First-principles data

compound & system & method & remark & Fermi level above the amorphous In2O3 VBM at which charge states +6 and +3 have equal formation energy [eV] \\
\hline
single oxygen vacancy flanked by 2 N that substitute for 2 O, near the interface of amorphous HfO2 on amorphous In2O3 & 2.0 Å into the amorphous HfO2 from interface 1 & TASK & one site in one model; the defect moves or rebonds away from this site; a nearby site is lower; a lower state of another sort isn't counted; includes a wider rearrangement of the stack; an unsure charge correction; the same calculation in HSE06 missed its lab check & 1.03 \\